{"formula": "α-BaZrP2O8", "sg": "#12", "case": "neutral O monovacancy (site 1 of 3), 36-atom simulation cell, with respect to the elemental phases", "xc": "r2SCAN+D3(BJ)-ATM", "formation energy [eV]": 5.00}
{"formula": "Mo4S2Se5Te", "sg": "Pm", "case": "neutral Te-on-Mo antisite (next to 2 S, 3 Se and 1 Te), 24-atom cell, from the pure elements", "xc": "rVV10", "formation energy [eV]": 4.98}
{"formula": "PtSTe", "sg": "#12", "case": "neutral S antisite on the Pt site, 36-atom simulation cell, with respect to the elemental phases", "xc": "SOGGA11", "remark": "doubtful: it includes the strain energy of another functional's geometry", "formation energy [eV]": 2.14}
{"formula": "ZrCu5Al7", "sg": "#5", "case": "neutral Cu monovacancy (next to 7 Al and 3 Cu), 26-atom simulation cell, with respect to the elemental phases", "xc": "DFT (LDA)", "remark": "doubtful: it includes the strain energy of another functional's geometry", "formation energy [eV]": 1.11}
{"formula": "cadmium selenide", "sg": "#160", "case": "neutral Se monovacancy (site 3 of 3), supercell size: 42 atoms, chemical potential limit: Cd-rich", "xc": "DFT-HSE06", "remark": "doubtful: it includes the strain energy of another functional's geometry", "formation energy [eV]": 1.73}
{"formula": "ScHf3N4", "sg": "#221", "case": "neutral N monovacancy (next to 4 Hf and 2 Sc), 32-atom simulation cell, with respect to the elemental phases", "xc": "DFT-PBEsol", "formation energy [eV]": 3.97}
{"formula": "Mn2Fe5Ni3", "sg": "P2/m", "case": "neutral Ni vacancy (next to 8 Fe and 4 Ni), 40-atom cell, from the pure elements", "xc": "DFT-PBEsol", "remark": "doubtful", "formation energy [eV]": 2.26}
{"formula": "BaPt2As2", "sg": "#139", "case": "neutral Ba monovacancy, 25-atom simulation cell, with respect to the elemental phases", "xc": "DFT-HSE06", "remark": "doubtful: it includes the strain energy of another functional's geometry", "formation energy [eV]": 3.94}
{"formula": "BaZn2Si2", "sg": "#139", "case": "neutral Si antisite on the Zn site, 25-atom simulation cell, with respect to the elemental phases", "xc": "DFT-r2SCAN", "formation energy [eV]": 0.98}
{"formula": "ordered GeS0.4Se0.4Te0.2", "sg": "#160", "case": "neutral Se antisite on the S site (site 1 of 2), 40-atom simulation cell, with respect to the elemental phases", "xc": "DFT-HSE06", "formation energy [eV]": -0.09}
{"formula": "CaCu4In", "sg": "#216", "case": "neutral Ca monovacancy, 24-atom simulation cell, with respect to the elemental phases", "xc": "PET-OMat-S (machine-learned potential)", "formation energy [eV]": 2.09}
{"formula": "Ba5Ga5Si", "sg": "P-6m2", "case": "neutral Si interstitial, 33-atom cell, from the pure elements", "xc": "PET-MAD-S 1.6 (machine-learned potential)", "formation energy [eV]": 0.21}
{"formula": "KZnB3O6", "sg": "#2", "case": "neutral O monovacancy (site 4 of 6), 44-atom simulation cell, with respect to the elemental phases", "xc": "MACE-MPA-0 (machine-learned potential)", "formation energy [eV]": 6.17}
{"formula": "ordered Cd0.25Zn0.75S0.5Se0.5", "sg": "#6", "case": "neutral Se monovacancy (next to 4 Zn), 32-atom simulation cell, with respect to the elemental phases", "xc": "DFT-r2SCAN", "formation energy [eV]": 3.92}
{"formula": "Ca2MgPAs", "sg": "#36", "case": "neutral As antisite on the P site, 30-atom simulation cell, with respect to the elemental phases", "xc": "DFT-PBEsol", "formation energy [eV]": 0.06}
{"formula": "Cu2ZnO4", "sg": "#160", "case": "neutral O monovacancy (site 2 of 4), 28-atom simulation cell, with respect to the elemental phases", "xc": "DFT-r2SCAN", "formation energy [eV]": 0.26}
{"formula": "Cs4FeO3", "sg": "#2", "case": "neutral native O interstitial, 32-atom simulation cell, with respect to the elemental phases", "xc": "DFT-r2SCAN", "formation energy [eV]": -3.00}
{"formula": "Sc5PdGa4", "sg": "#123", "case": "neutral Ga monovacancy (8-fold site), 40-atom simulation cell, with respect to the elemental phases", "xc": "PET-OMAD-S (machine-learned potential)", "formation energy [eV]": 1.47}
{"formula": "SnGe5", "sg": "#8", "case": "neutral Sn monovacancy (site 2 of 2), supercell size: 36 atoms, chemical potential limit: Ge-rich", "xc": "DFT-r2SCAN", "formation energy [eV]": 2.54}
{"formula": "Zn3Al2S5Se", "sg": "#146", "case": "neutral Al antisite on the Zn site, 33-atom simulation cell, with respect to the elemental phases", "xc": "SevenNet-l3i5 (machine-learned potential)", "formation energy [eV]": -0.23}
{"formula": "Ta4WC2N3", "sg": "#8", "case": "neutral Ta monovacancy (next to 3 C and 3 N), 30-atom simulation cell, with respect to the elemental phases", "xc": "optPBE-vdW", "remark": "doubtful: it includes the strain energy of another functional's geometry", "formation energy [eV]": 4.08}
{"formula": "Ga6Al2P7Sb", "sg": "P1", "case": "neutral Ga-on-P antisite (site 7 of 7), 32-atom cell, from the pure elements", "xc": "DFT-r2SCAN", "formation energy [eV]": 2.66}
{"formula": "Ti4CrCN4", "sg": "#166", "case": "neutral N antisite on the C site, 40-atom simulation cell, with respect to the elemental phases", "xc": "DFT-PBEsol", "formation energy [eV]": -1.97}
{"formula": "AgCu2SbSe4", "sg": "I-42m", "case": "neutral Sb-on-Se antisite, 32-atom cell, from the pure elements", "xc": "SG4", "remark": "doubtful: it includes the strain energy of another functional's geometry", "formation energy [eV]": 0.68}
{"formula": "SnSiGe2", "sg": "Pmm2", "case": "neutral Ge vacancy (site 3 of 6), 32-atom cell, from the pure elements", "xc": "AM05", "remark": "doubtful: it includes the strain energy of another functional's geometry", "formation energy [eV]": 2.21}
{"formula": "LaPtAs", "sg": "P63/mmc", "case": "neutral La vacancy (site 1 of 2), 36-atom cell, from the pure elements", "xc": "r2SCAN+rVV10", "formation energy [eV]": 5.19}
{"formula": "RuRh3", "sg": "I4/mmm", "case": "neutral Ru-on-Rh antisite (site 1 of 2), 32-atom cell, Rh-rich", "xc": "DFT-PBEsol", "formation energy [eV]": -0.02}
{"formula": "CdZn6Se7", "sg": "#160", "case": "neutral Se monovacancy (site 6 of 7), 42-atom simulation cell, with respect to the elemental phases", "xc": "DFT-PBEsol", "formation energy [eV]": 3.49}
{"formula": "CrPd6Sn", "sg": "#123", "case": "neutral Cr antisite on the Sn site, 32-atom simulation cell, with respect to the elemental phases", "xc": "BLYP", "remark": "doubtful: it includes the strain energy of another functional's geometry", "formation energy [eV]": 0.62}
{"formula": "ordered BaIn3.5Al0.5", "sg": "#115", "case": "neutral H at an interstitial site, 40-atom simulation cell, with respect to the elemental phases", "xc": "DFT-PBEsol", "formation energy [eV]": 0.28}
{"formula": "Sn4Ge4SeTe7", "sg": "P1", "case": "neutral Se-on-Te antisite (site 3 of 7), 32-atom cell, from the pure elements", "xc": "SG4", "remark": "doubtful: it includes the strain energy of another functional's geometry", "formation energy [eV]": -0.04}
{"formula": "UGa3", "sg": "#221", "case": "neutral B at an interstitial site, supercell size: 32 atoms, chemical potential limit: U-rich", "xc": "DFT-HSE06", "remark": "doubtful: it includes the strain energy of another functional's geometry", "formation energy [eV]": 2.01}